First-principles data

formula, case, functional, remark, result
a-SiO2 (4.1 OH/nm²), "N atom (in C8H25N4Sn; bonded to 2 C and Sn; accepting an H bond from O) of reacted Sn(NMe2)4 (turned into C8H25N4Sn (with H from the slab, on O)), 0.69 nm⁻² coverage", r²SCAN ΔSCF on r²SCAN+rVV10 geometries, "its lab check passed, but had no case like this; one small patch, and a learned potential made the glass; the surface is metastable, as it has a lower form; other products may be lower", "N 1s BE (vs. E_vac of the adsorbate-free surface, one-point calibration to experiment) 404.37 eV"
bare Al(111), "N atom (in C2H6N; bonded to 2 C, and to Al of the surface) of the adsorbed product of the step SiMe3(NMe2) → SiMe3* + NMe2*, coverage 0.91 per nm²", RPBE ΔSCF on r²SCAN+rVV10 geometries, "its lab check passed, but had no case like this; the product may have lower forms", binding energy Eb of the nitrogen 1s level with respect to the Fermi energy after calibration to one experimental line 397.45 eV
"AlN(10-10) fully covered with Al-NH2 and N-H groups (one NH2 per top Al, one H per top N)", "surface N atom (bonded to 3 Al, and to Hf of the adsorbate; 1.8 Å below the adsorbate-free surface's top heavy atom) beside the adsorbed product of the step N-H* + N-Hf(NH2)3* → (N)2Hf(NH2)2* + NH3 (earlier: HfCl4 binds at N-H and loses Cl as HCl, then NH3 replaces the grafted group's Cl with NH2, releasing HCl (three times)), 1.08 nm⁻² coverage", PBEsol ΔSCF on r²SCAN+rVV10 geometries, "its lab check passed, but had no case like this; the product may have lower forms", "N 1s BE (vs. E_vac of the adsorbate-free surface, one-point calibration to experiment) 400.70 eV; nitrogen 1s core-electron binding energy shift (ΔCEBE) from the same level in the substrate -0.24 eV"
hydroxyl-covered monoclinic HfO2(-111) with OH densities of 2.3 nm⁻² (terminal) and 2.3 nm⁻² (bridging), "N atom (in C4H12NSi; bonded to 2 C and Si, and to Hf of the surface) of the adsorbed product of the step O-H* + SiMe2(NMe2)2 → O-SiMe2(NMe2)* + HNMe2, 0.76 nm⁻² coverage", r²SCAN ΔSCF on r²SCAN+rVV10 geometries, "its lab check passed, but had no case like this; the product may have lower forms", "N 1s BE (vs. E_vac of the adsorbate-free surface, one-point calibration to experiment) 403.99 eV"
a-Al2O3 (7.2 OH/nm²), "N atom (in C8H25MoN4; bonded to H, 2 C and Mo; donating an H bond to O) of reacted Mo(NMe2)4 (turned into C8H25MoN4 (with H from the slab, on O)), 0.90 nm⁻² coverage", HSE06 ΔSCF on r²SCAN+rVV10 geometries, "its lab check passed, but had no case like this; one small patch, and a learned potential made the glass; the surface is metastable, as it has a lower form; other products may be lower", "N 1s BE (vs. E_vac of the adsorbate-free surface, one-point calibration to experiment) 405.05 eV"
clean Si(100)-p(2×2) surface with asymmetric dimers, "N atom (in C6H18N3Sn; bonded to 2 C and Sn) of reacted Sn(NMe2)4 (split into C6H18N3Sn (on Si) and C2H6N (on Si)), 0.85 nm⁻² coverage", HSE06 ΔSCF on r²SCAN+rVV10 geometries, "its lab check passed, but had no case like this; other products may be lower", "N 1s BE (vs. E_vac of the adsorbate-free surface, one-point calibration to experiment) 403.10 eV"
"TiN(111) slab capped by a complete O plane in place of the next N plane, with one O–H bond per three capping O atoms", "N atom (bonded to 2 H, and to Ti of the surface) of intact adsorbed NH2, 1.08 nm⁻² coverage", PBEsol ΔSCF on r²SCAN+rVV10 geometries, "its lab check passed, but had no case like this; an idealized termination; at best metastable, as a reacted form is lower; a bond of the surface opens; the hole is probably overscreened in this small cell", binding energy Eb of the nitrogen 1s level with respect to the Fermi energy after calibration to one experimental line 398.82 eV; nitrogen 1s core-electron binding energy shift (ΔCEBE) from the same level in the substrate 1.38 eV
0.25 ML O(hcp)/Ru(0001)-(2×2), "N atom (bonded to 2 C) of intact adsorbed 1,2,4-triazole, 0.99 nm⁻² coverage", r²SCAN ΔSCF on r²SCAN+rVV10 geometries, "its lab check passed, but had no case like this", binding energy Eb of the nitrogen 1s level with respect to the Fermi energy after calibration to one experimental line 398.83 eV